Computed values

Within B3LYP, orthorhombic Ba₂LaAcO₄Br₂ (Amm2) (on the lattice of Ba2LaAcO4I2) is found to have a strong-absorption onset (α = 10 μm⁻¹) of 5.954 eV, a R at 589 nm of 9.090 %, an index of refraction at 589 nm of 1.863, an optical extinction coefficient at a wavelength of 589 nm of 0.000, an index of refraction at 193 nm of 2.530 and an optical extinction coefficient at a wavelength of 193 nm of 0.303.
Nb2CoIrSi2 (P-4m2) was studied in HSE, where its theoretical energy band gap equals 1.3 eV.
Within r²SCAN, tetragonal Zn₂GeVP₄ (I4̄) is found to have a formation energy from the elements of -0.3 eV/atom.
trigonal Cr₂NbWN₄ (P3m1) was studied in PBEsol+DMFT, where its theoretical energy band gap equals 0.0 eV.
Within r²SCAN, CsRbF4 (Cmmm) is found to have a theoretical energy band gap of 0.0 eV.
Within PBEsol+DMFT, cubic Cs₂NaTiCl₆ (Fm3̄m) (at 3 GPa) is found to have a maximum PM-phase persistent d-shell moment of 0.988 μB and a largest instantaneous d-electron local moment of 1.387 μB.
triclinic C₅H₅NTe₃ (P1̄) was studied in HSE06+D3(BJ), where its conduction-band effective mass equals 1.28 mₑ.
MnP-type PdSi (Pnma) (+2.25% uniaxial strain along [010]) was studied in revTPSS, where its DOS within ~0.2 eV of EF equals 0.233 states/eV per atom.